Computed values

Calculations on Lu4PSb3 in Pm-3m with PBEsol yield an a of 5.877 angstrom.
Calculations on P substituting for Se (5-fold site) in ThMnSe3 in Cmcm (8.33% P) with PBEsol (remark: not the ground state) yield an a of 3.976 angstrom, a lattice parameter b of 11.90 angstrom, a length of lattice vector c of 9.236 angstrom, a mean distance between the dopant and its 5 nearest neighbours of 2.736 angstrom and a ΔV_atom/V_atom of -3.820 %.